Simulation summary

formula, symmetry, method, remark, formation energy [eV/atom]
PtSnS3Se, Cm, r2SCAN+rVV10, -, -0.52
SnGe4Si, P3m1, r2SCAN meta-GGA, -, 0.06
InZrMg2, P4/mmm, r2SCAN meta-GGA, -, -0.07
BiAg3Se4, I-42m, PET-OMAD-S (machine-learned potential), -, -0.03
Al2Cu2Ag2ZrHf, P-4m2, PET-OMAD-S (machine-learned potential), -, -0.23
Mo2WTaAs4, Amm2, DFT-LDA, -, -0.30
HfLi2Cs2Se4, C222, DFT (PBEsol), -, -1.32
wurtzstannite HgCu2GeS4, -, vdW-DF3-opt2, doubtful: it includes the strain energy of another functional's geometry, -0.37
YRb3Br6, R-3, DFT (PBEsol), -, -1.97
Ga5P4Sb, I-4m2, r2SCAN meta-GGA, -, -0.42
Cd2Mg2Se3S, P1, DFT (PBEsol), -, -0.88
InCuNiPd, I-4m2, TPSS, -, -0.23
SrCaLa4C2Sn2, I4/mmm, DFT (PBEsol), -, -0.43
In2Ga2P2SbAs, P2, DFT (PBEsol), -, -0.18
Y2Pt3PdSi2, P3m1, HSE06 hybrid DFT, doubtful: it includes the strain energy of another functional's geometry, -1.20
Mg2ScTi3C2Sn2, Fmmm, SevenNet-0 (machine-learned potential), -, -0.53
KCl2, I4/mmm, r2SCAN meta-GGA, -, -1.53
AuGeBi, P3m1, DFT-LDA, -, 0.03
Ga5P3As2, Imm2, PET-OMAD-S (machine-learned potential), -, -0.36
ZrW2AlC2, P63/mmc, MS2, doubtful: it includes the strain energy of another functional's geometry, -0.32
Zn3PdY3Si2, P-62m, r2SCAN+rVV10, doubtful: it includes the strain energy of another functional's geometry, -0.77
Cs4SSe, R-3m, DFT (PBEsol), -, -1.08
YInNa2I6, R3, HSE06 hybrid DFT, -, -1.39
FrRbK2OI2, I4mm, r2SCAN+D3(BJ), -, -1.63
InZnCsBr5Cl, P1, PET-OMAD-S (machine-learned potential), -, -1.21
GaInIr2, P4/mmm, DFT (PBEsol), -, -0.24
CuMgP, P63mc, HSE06 hybrid DFT, doubtful: it includes the strain energy of another functional's geometry, -0.47
In3P2As, C222, OFR2, doubtful: it includes the strain energy of another functional's geometry, -0.31
Al3Cu3Ni2, P-62m, DFT-LDA, doubtful: it includes the strain energy of another functional's geometry, -0.34
Ni2InSb, P-6m2, DFT (PBEsol), -, -0.22
WHfSi, Fmmm, r2SCAN meta-GGA, -, -0.43
La2Si3, Imm2, optB88-vdW, -, -0.63